Calculated properties

HSE06 with spin-orbit coupling where it matters, averaged at 300 K, over all directions run on MgBe2N2 [P-3m1] finished: avg. mh* at the HSE06 level = 1.29 m_e